{"compound": "CdI2-type Se₂Sn", "method": "r²SCAN+rVV10", "net spin moment [μB/atom]": 0.00}
{"compound": "cubic CrTc₂Ti", "space_group": "Fm-3m", "method": "PBEsol", "net spin moment [μB/atom]": 0.00}
{"compound": "tetragonal MgTe₅Zn₄", "space_group": "I-4", "method": "HSEsol", "net spin moment [μB/atom]": 0.00}
{"compound": "β-O₅V₂", "method": "r²SCAN+rVV10", "net spin moment [μB/atom]": 0.00}
{"compound": "tetragonal LiOSbTh", "space_group": "P4/nmm", "method": "r2SCAN", "net spin moment [μB/atom]": 0.00}
{"compound": "ScMo3O7(OH)", "space_group": "P63mc", "method": "r²SCAN+U", "net spin moment [μB/atom]": 0.00}
{"compound": "tetragonal BaC", "space_group": "I4₁/amd", "method": "r2SCAN", "net spin moment [μB/atom]": 0.36}
{"compound": "monoclinic O₁₂Pb₄TiZr₃", "space_group": "Cm", "method": "HSE06", "net spin moment [μB/atom]": 0.00}